C9H8N2O6 (P-1) by r2SCAN+rVV10 → mean atoms-in-molecules (AIM) charge on C 0.50 e, mean atoms-in-molecules (AIM) charge on H 0.29 e, mean atoms-in-molecules (AIM) charge on O -0.98 e, mean atoms-in-molecules (AIM) charge on N -0.46 e
C16H9NO6 (Pc) by r2SCAN+rVV10 → mean atoms-in-molecules (AIM) charge on C 0.25 e, mean atoms-in-molecules (AIM) charge on H 0.16 e, mean atoms-in-molecules (AIM) charge on O -0.96 e, mean atoms-in-molecules (AIM) charge on N 0.36 e
SrIrGe (P-6m2) by DFT-r2SCAN → mean atoms-in-molecules (AIM) charge on Sr 1.42 e, mean atoms-in-molecules (AIM) charge on Ir -1.35 e, mean atoms-in-molecules (AIM) charge on Ge -0.07 e
RbOsOCl₄ (C2/m) by r2SCAN+rVV10 → mean atoms-in-molecules (AIM) charge on Rb 0.86 e, mean atoms-in-molecules (AIM) charge on Os 1.98 e, mean atoms-in-molecules (AIM) charge on O -0.91 e, mean atoms-in-molecules (AIM) charge on Cl -0.48 e
Zn₃ScAlO₆ (R3m) by DFT-r2SCAN → mean atoms-in-molecules (AIM) charge on Zn 1.30 e, mean atoms-in-molecules (AIM) charge on Sc 2.10 e, mean atoms-in-molecules (AIM) charge on Al 2.58 e, mean atoms-in-molecules (AIM) charge on O -1.43 e
C₄H₈ClN₅ (P1̄) by r2SCAN+rVV10 → mean atoms-in-molecules (AIM) charge on C 1.16 e, mean atoms-in-molecules (AIM) charge on H 0.35 e, mean atoms-in-molecules (AIM) charge on N -1.33 e, mean atoms-in-molecules (AIM) charge on Cl -0.77 e
ordered Li₂Te₀.₅S₀.₅ (P4/mmm) by DFT-r2SCAN → mean atoms-in-molecules (AIM) charge on Li 0.88 e, mean atoms-in-molecules (AIM) charge on Te -1.73 e, mean atoms-in-molecules (AIM) charge on S -1.78 e
Ba2YPuS6 (P21/c) by r2SCAN+rVV10 → mean atoms-in-molecules (AIM) charge on Ba 1.52 e, mean atoms-in-molecules (AIM) charge on Y 2.01 e, mean atoms-in-molecules (AIM) charge on Pu 1.97 e, mean atoms-in-molecules (AIM) charge on S -1.17 e
CaY₅Se₆ (C2/m) by DFT-r2SCAN → mean atoms-in-molecules (AIM) charge on Ca 1.41 e, mean atoms-in-molecules (AIM) charge on Y 1.70 e, mean atoms-in-molecules (AIM) charge on Se -1.65 e
CaMo₂O₄ (Pnma) by r2SCAN+U → mean atoms-in-molecules (AIM) charge on Ca 1.57 e, mean atoms-in-molecules (AIM) charge on Mo 1.91 e, mean atoms-in-molecules (AIM) charge on O -1.35 e
Fr2TlSbBr6 (Fm-3m) by r2SCAN+rVV10 → mean atoms-in-molecules (AIM) charge on Fr 0.89 e, mean atoms-in-molecules (AIM) charge on Tl 0.67 e, mean atoms-in-molecules (AIM) charge on Sb 1.40 e, mean atoms-in-molecules (AIM) charge on Br -0.64 e
Sr₃Ir₃Si₂ (Pnma) by DFT-r2SCAN → mean atoms-in-molecules (AIM) charge on Sr 1.32 e, mean atoms-in-molecules (AIM) charge on Ir -1.76 e, mean atoms-in-molecules (AIM) charge on Si 0.66 e
Hf₂Pt₃Ag (P4mm) by DFT-r2SCAN → mean atoms-in-molecules (AIM) charge on Hf 1.90 e, mean atoms-in-molecules (AIM) charge on Pt -1.14 e, mean atoms-in-molecules (AIM) charge on Ag -0.37 e
Zr₂RhGa₈ (P4/mmm) by DFT-r2SCAN → mean atoms-in-molecules (AIM) charge on Zr 1.33 e, mean atoms-in-molecules (AIM) charge on Rh -1.06 e, mean atoms-in-molecules (AIM) charge on Ga -0.20 e
Au3SiBi (Imma) by DFT-r2SCAN → mean atoms-in-molecules (AIM) charge on Au -0.57 e, mean atoms-in-molecules (AIM) charge on Si 1.09 e, mean atoms-in-molecules (AIM) charge on Bi 0.63 e
CsBBr3 (Pnnm) by r2SCAN+rVV10 → mean atoms-in-molecules (AIM) charge on Cs 0.85 e, mean atoms-in-molecules (AIM) charge on B 1.04 e, mean atoms-in-molecules (AIM) charge on Br -0.63 e
CePtCd (P6̄2m) by DFT-r2SCAN → mean atoms-in-molecules (AIM) charge on Ce 1.50 e, mean atoms-in-molecules (AIM) charge on Pt -1.48 e, mean atoms-in-molecules (AIM) charge on Cd -0.01 e
NiAuGa₂Te₄ (I4̄) by r2SCAN+rVV10 → mean atoms-in-molecules (AIM) charge on Ni 0.16 e, mean atoms-in-molecules (AIM) charge on Au -0.28 e, mean atoms-in-molecules (AIM) charge on Ga 0.64 e, mean atoms-in-molecules (AIM) charge on Te -0.29 e
Ta6Mo5Pd (Immm) by DFT-r2SCAN → mean atoms-in-molecules (AIM) charge on Ta 0.69 e, mean atoms-in-molecules (AIM) charge on Mo -0.57 e, mean atoms-in-molecules (AIM) charge on Pd -1.29 e
MgSb₂S₄ (C2/m) by r2SCAN+rVV10 → mean atoms-in-molecules (AIM) charge on Mg 1.70 e, mean atoms-in-molecules (AIM) charge on Sb 1.28 e, mean atoms-in-molecules (AIM) charge on S -1.06 e
K3Os2P3 (P21/m) by DFT-r2SCAN → mean atoms-in-molecules (AIM) charge on K 0.76 e, mean atoms-in-molecules (AIM) charge on Os -0.13 e, mean atoms-in-molecules (AIM) charge on P -0.67 e
Ti₆Co₂N (P2₁/c) by DFT-r2SCAN → mean atoms-in-molecules (AIM) charge on Ti 1.10 e, mean atoms-in-molecules (AIM) charge on Co -2.35 e, mean atoms-in-molecules (AIM) charge on N -1.91 e
Y4Ge3S12 (R3c) by DFT-r2SCAN → mean atoms-in-molecules (AIM) charge on Y 2.07 e, mean atoms-in-molecules (AIM) charge on Ge 1.44 e, mean atoms-in-molecules (AIM) charge on S -1.05 e
Sr₈Ni₃N₈ (C2/m) by DFT-r2SCAN → mean atoms-in-molecules (AIM) charge on Sr 1.44 e, mean atoms-in-molecules (AIM) charge on Ni 0.45 e, mean atoms-in-molecules (AIM) charge on N -1.61 e